First-principles data

Formula & Symmetry & System & Method & Remark & Result \\
\hline
pristine Mo(110) & - & one impact of a neutral 5 eV H atom, incident along the normal, on a line that passes 0.87 Å from Mo at the top and 0.84 Å from Mo 2.1 Å below the top, slab at 0 K, depths below the host's highest atom, negative above it & r2SCAN molecular dynamics & the total energy wasn't well conserved; one trajectory, not a mean; leaves out the loss to the electrons, which may be larger & ΔPE at 0.3 fs -0.73 eV; ΔPE at 2.1 fs -1.85 eV; ΔPE at 3.8 fs -2.40 eV; ΔPE at 5.6 fs 0.77 eV; ΔPE at 5.9 fs 1.12 eV; ΔPE at 7.7 fs -1.84 eV \\
Ge dangling bond back-bonded to two Ge and one O near the Al$_2$O$_3$/Ge(001) interface & - & 0.3 Å into the Ge from interface 2, the lower (001) face of Ge against Al2O3, total charge 0, reaction: Ge• + H2 → Ge-H + H & HISS & one path at one site in one model; the released atom ends up bonded, not free; an end point may not be fully relaxed; more than one step, with one saddle converged; not checked against measurements & reverse reaction barrier 0.87 eV \\
H atom transfer from adsorbed RuO$_3$(OH) to the Al-terminated RuAl(100) surface, leaving RuO$_4$* & - & - & harmonic transition-state theory on rev-vdW-DF2 & this method missed its lab check on barriers; the surface itself rearranges & log10(k$_{rev}$/s⁻¹) at 300 °C, per site at unit coverages 3.6 \\
antipolar Hf$_{0.5}$Zr$_{0.5}$O$_2$ (orthorhombic, Pbca, No. 61) with cation-site occupancies of 6.25% La and 6.25% Sc and a compensating O-site vacancy fraction of 3.12% & - & stress-free, one quasi-random Hf14Zr14La2Sc2O62 cell & r2SCAN+rVV10 & not checked against measurements & shortest pseudocubic lattice parameter 5.029 angstrom; second-longest pseudocubic lattice parameter 5.117 angstrom; length of the longest pseudocubic cell edge 5.259 angstrom \\
a-In-Ga-O (cation ratio In:Ga = 1:1) & - & O atom (neighbours Ga at 1.94 Å (which has 5 O), In at 2.10 Å (4 O), In at 2.24 Å (6 O), In at 2.27 Å (6 O); 3.38 Å from the defect) at an O vacancy (charge +1; the missing O was bonded to 1 In and 2 Ga; nearest metals Ga at 1.7 Å, In at 1.9 Å, Ga at 2.5 Å, Ga at 3.3 Å and In at 3.4 Å) & HSE06 on r2SCAN geometries & a learned potential made the glass; this form is never the stable one in HSE06 & spin-up minus spin-down s-electron count in the atomic PAW sphere 0.003 electrons; on-site p spin magnetisation within the PAW radius 0.046 electrons \\
SiO$_2$ glass with six Si atoms per OH group (represented by Si$_{36}$O$_{75}$H$_6$) & - & reaction Si-O + HF → Si-F + H-O of one molecule with one Si-O bond, at one 1.61 Å bond picked as typical, with the attacked Si bonded to 4 O, and the leaving O to 2 Si at an angle of 156° to the bond & transition-state theory on r2SCAN+rVV10 & not checked against measurements; the glass is a bond-switching model; rough, as the saddle's unstable mode wasn't resolved; the attacked bond doesn't fully break; no tunnelling or back reaction & lg A at 900 °C (prefactor A in s⁻¹, incl. ZPVE contribution) 12.3 \\
Au & Fm-3m & hafnium replacing gold at the intrinsic stacking fault on the (111) plane & RPBE on rescaled r2SCAN geometries (VASP) & not checked against measurements & segregation energy at the site closest to the fault plane (negative = bound) 0.028 eV; ΔE$_{seg}$ (most favorable site near the fault, negative = segregation favored) -0.001 eV \\
diamond-cubic Ge & Fd-3m & Ga on Ge's site next to a vacancy of Ge, net spin 1 μB at charge -2 and 0 μB at charge -3 & HSE06 + one-dimensional multiphonon theory & less sure for a partly filled level; depends on the cell's size; other routes probably dominate; such values missed their lab check badly, and real capture can be far faster & direct non-radiative multiphonon capture cross-section for electrons at 300 K, defect initially in charge state -2 6.4e-18 cm²; direct non-radiative multiphonon capture cross-section for electrons at 150 K, defect initially in charge state -2 2.1e-19 cm²; direct non-radiative multiphonon capture cross-section for electrons at 450 K, defect initially in charge state -2 2.4e-17 cm²; direct multiphonon electron capture coefficient at 300 K for the defect in charge state -2 1.6e-10 cm³/s; thermal activation energy of σ$_n$ near 300 K, electron capture at q = -2 0.10 eV \\
interstitial O in a non-crystalline In-Ga-Zn mixed oxide (In:Ga:Zn = 1:2:1 by moles of metal) & - & at a site where it rests at charge 0 as a peroxide ion, with O bonded to Zn at 2.03 Å, In at 2.17 Å, and O bonded to In at 2.18 Å, In at 2.25 Å, In at 2.52 Å, Fermi level at the conduction band minimum, against ½O2 & HISS & a learned potential made the glass; not checked against measurements, and a related check on crystals missed; a single hole may be bound too weakly; one site in one model & defect formation energy E^f[X^q] for q = -1 -1.13 eV \\
HfO2 & Pca21 & S on O's site, on the 4a site with 3 Hf + 1 O neighbours at a mean 2.21 Å, in the growth that favours it most, with chemical potentials relative to the elements of 0 eV for S and -2.93 eV for O & r2SCAN with HSE06 band edges & an unsure finite-size correction; not checked against measurements & ΔE$_f$(q = +4) with the Fermi energy at the VBM -3.77 eV \\
CCCCC* → CCCC* + C* on Si-terminated CoSi$_2$(111) & - & - & rev-vdW-DF2 & the surface itself rearranges; the barrier may be far too high, as the path may not begin at the reactant's lowest pose & C–C distance at the transition state (breaking bond) 2.32 angstrom; rigid-slab imaginary frequency at the first-order saddle point, given as a positive number 290 cm^-1; total net Bader charge of the adsorbed species in the TS geometry -4.62 e; ZPE difference between transition state and initial state -0.05 eV \\
Be + Na system (two neutral atoms in free space) & - & lowest electronic state found, spin-unrestricted & scalar-relativistic CCSD(T) & unlike r2SCAN's & number of spin-up minus spin-down electrons with the atoms 0.125 Å apart 1; number of spin-up minus spin-down electrons with the atoms 0.15 Å apart 1 \\
amorphous multicomponent oxide with In, Ga and Zn cations in a mole ratio of 10:1:1 & - & In atom (with a share of the trapped electrons; neighbours O at 2.12, 2.13, 2.15 and 2.35 Å; nearest metal Zn at 3.00 Å; 2.68 Å from the defect) at interstitial H (charge -1; as a hydroxyl; nearest metals In at 2.6 Å, In at 2.7 Å, In at 2.7 Å, In at 2.8 Å and In at 2.9 Å) & r2SCAN & not checked against measurements; a learned potential made the glass; it may ionize in a larger cell; metals trap two of the electrons, and in HSE06 such forms are almost never as stable as charge +1; without the cell's charged background, about 0.2 eV higher per unit of positive charge; with the core hole its sign may differ & In 1s binding energy shift in the initial-state approximation, relative to the In mean in the pristine film 0.68 eV; initial-state indium 1s core-electron binding energy minus that of the same atom without the defect 0.57 eV \\
O–H⁺ bonded proton at the (100)-plane 180° domain wall in Pca2₁ orthorhombic Hf$_{0.5}$Zr$_{0.5}$O$_2$ & - & with the tetragonal pattern reversed and the polar layers in register, cations ordered in planes that alternate along c, charge +1, defect at (0.25, 0.75, 0.25) of the non-polar parent's cell, 3-fold O site, one defect per 51 Å² of wall & LDA on r2SCAN+rVV10 geometries & not checked against measurements; uncorrected for its images' field, which can attract the wall & defect binding energy at the domain wall, where positive values favor binding 0.347 eV; absolute domain-to-domain energy difference of the defect 0.003 eV \\
a-Si:H (10% H, H$_{12}$Si$_{108}$ cell) & - & one triplet O2 molecule, at one cell's lowest site, centred 2.67 Å from the nearest atom of the undisturbed glass, closest contact O to H 2.56 Å, at rest & r2SCAN+rVV10 & a learned potential made the glass; the search can miss sites where the gas takes an electron or reacts; for the intact gas, which may also react with the glass & guest harm. vib. freq. (highest, glass fixed) 1510 cm^-1; 2nd highest harmonic frequency of the guest (host atoms fixed) 100 cm^-1; harmonic vibrational frequency of the guest's 3rd highest mode with the glass atoms frozen 80 cm^-1; 4th highest harmonic vibrational wavenumber of the guest in the rigid glass 70 cm^-1; 5th highest harmonic vibrational wavenumber of the guest in the rigid glass 60 cm^-1; 6th highest harmonic vibrational wavenumber of the guest in the rigid glass 40 cm^-1 \\
gaseous PF2 & - & name: phosphorus difluoride & r2SCAN-D4//ωB97X-D3(BJ) & not checked against measurements & VIE 9.24 eV; adiabatic ionization energy (AIE) 9.03 eV; EA (vertical) 0.37 eV; adiabatic electron affinity EA_ad 0.59 eV; vertical detachment energy of the anion 0.79 eV \\